crystal	case	functional	remark	core-level O 1s binding energy (from the vacuum level of the adsorbate-free surface, calibrated to one measured line) [eV]	core-level O 1s binding-energy shift (relative to the substrate's own line) [eV]
α-cristobalite SiO2(101) slab with single (Q3) silanols at a coverage of 4.9 nm⁻²	O atom (in CHCl3MoO2; bonded to C and Mo; accepting an H bond from O; one of 2 alike) of the adsorbed product of the step O-MoCl4* + HCOOH → O-MoCl3(O2CH)* + HCl (earlier: MoCl5 binds at O-H and loses Cl as HCl), surface coverage 0.61 nm⁻²	HSE06 ΔSCF on r²SCAN+rVV10 geometries	its lab check passed, but had no case like this; the product may have lower forms	538.86	0.91